DFT results

According to r2SCAN meta-GGA, Ti2TcFe (102) in P4/mmm, tetragonal has a surface energy γ of 2.71 J/m^2.
At the r2SCAN meta-GGA level, W14Os3Ir15 in P2_1/m, monoclinic shows a ΔH_f of -0.26 eV/atom.
At the r2SCAN+rVV10 level, Sr2Ca3V3O13 in P-6, hexagonal shows a total magnetic moment per atom of 0.00 μB per atom.
At the r2SCAN+rVV10 level, a neutral Cu vacancy in PdCuBe4 in F-43m (Cu-rich) shows a ΔE_f of 1.78 eV.
At the r2SCAN meta-GGA level, Rh3In6Te in Fmm2, orthorhombic shows a cell volume per atom of 20.9 Å³ per atom.
At the r2SCAN meta-GGA level, La2TiVO6 in P2_1/c, monoclinic shows a shear modulus of elasticity of 85 GPa and an elastic modulus (E) of 219 GPa.
According to r2SCAN meta-GGA, La11YRu36Si23C in Amm2, orthorhombic has a ΔH_f of -0.65 eV/atom.
According to r2SCAN meta-GGA, CsRbLa2Th2Ti2O12 in P-4, tetragonal has a density of 6.97 g/cm^3, an energy relative to competing phases of 142 meV per atom and an E_coh of 6.61 eV/atom.